| compound | system | functional | remark | result |
|---|---|---|---|---|
| 8-formula-unit anatase TiO2 cell containing 1 Dy_Ti and 1 F_O | lowest-energy configuration in the search, zero-stress geometry, symmetry Cm | r²SCAN+rVV10 | not checked against measurements; the anatase cell is probably only metastable | effective coordination number of Dy 5.7; largest displacement of Dy from its ideal site 0.04 Å; largest displacement of O from its ideal site 0.43 Å; largest displacement of F from its ideal site 0.68 Å |
| polar orthorhombic (Pca21) HfO2 with Dy on 6.25% of the cation sites and compensating vacancies on 1.56% of the O sites | stress-free, one quasi-random Hf30Dy2O63 cell | r²SCAN+rVV10 | - | effective coordination number of Dy 6.4; mean bond length of Dy 2.267 Å; effective coordination number of Hf 6.7; mean bond length of Hf 2.129 Å; effective coordination number of O 3.4; mean bond length of O 2.133 Å |
| anatase TiO2 supercell of 8 formula units with 1 Ti replaced by Dy and 1 H added interstitially | most stable of the configurations tested, unstressed, P1 space group | r²SCAN+rVV10 | not checked against measurements | effective coordination number of Dy 5.8; largest displacement of Dy from its ideal site 0.07 Å; largest displacement of O from its ideal site 0.80 Å; mean bond length of H 0.973 Å; shortest bond of H 0.973 Å; effective coordination number of H 1 |
| TiO2 (anatase, 8 f.u.) with 2 of the Ti sites occupied by Dy and 1 of the O sites vacant | most stable of the configurations tested, unstressed, P1 space group | r²SCAN+rVV10 | not checked against measurements; the anatase cell is probably only metastable; the anatase cell is partly reconstructed | effective coordination number of Dy 6.4; largest displacement of Dy from its ideal site 1.03 Å; largest displacement of O from its ideal site 1.55 Å |
| t-phase ZrO2 (P42/nmc) with 12.5% Dy (cation-site basis) and 3.12% compensating O vacancies (O-site basis) | fully relaxed, single Zr28Dy4O62 SQS | r²SCAN+rVV10 | - | effective coordination number of Dy 7.8; mean bond length of Dy 2.342 Å; effective coordination number of Zr 6.7; mean bond length of Zr 2.155 Å; effective coordination number of O 3.5; mean bond length of O 2.174 Å |